DFT results

monoclinic calcium yttrium scandium selenide (Ca2YScSe4) (P2/m, no. 10); r²SCAN; distance between the nearest scandium and selenium atoms: 2.81 Å; distance between the nearest yttrium and selenium atoms: 2.87 Å; distance between the nearest calcium and selenium atoms: 2.89 Å
monoclinic intermetallic MgAg6Al2 (C2/c, no. 15); r²SCAN; partial DOS of Ag 4d states at EF per eV and Ag atom: 0.037; partial DOS of Al 3p states at EF per eV and Al atom: 0.37
ZnZr6N3 (P21/m); r²SCAN; electric field gradient Vzz at Zn: 5.71 ×10²¹ V/m²; asymmetry parameter η of the Zn EFG tensor: 0.45; magnitude of CQ(Zn): 16.8 MHz; maximum zinc nuclear quadrupole resonance (NQR) frequency: 4.88 MHz
TaNbMn2 (P4/mmm); r²SCAN; magnitude of CQ(Nb): 5.63 MHz; maximum niobium nuclear quadrupole resonance (NQR) frequency: 0.939 MHz; electric field gradient Vzz at Mn: 0.58 ×10²¹ V/m²; asymmetry parameter η of the Mn EFG tensor: 0.94; magnitude of CQ(Mn): 4.64 MHz; maximum manganese nuclear quadrupole resonance (NQR) frequency: 1.24 MHz
La2Ni4GaSb3 (P-4m2); HSE; bandgap calculated with spin–orbit coupling (SOC): 0.00 eV
orthorhombic calcium aluminum nitride (Ca4AlN) (Cmcm, no. 63); r2SCAN+rVV10; net magnetization: 0.02 μB per atom
La3Ir3Ga2 (Cmcm); r²SCAN; distance between the nearest iridium and gallium atoms: 2.56 Å; distance between the nearest lanthanum and iridium atoms: 2.88 Å
tetragonal intermetallic Zr2Pd2GaBi (I-42d, no. 122); r²SCAN; r2SCAN Eg w/o SOC: 0.56 eV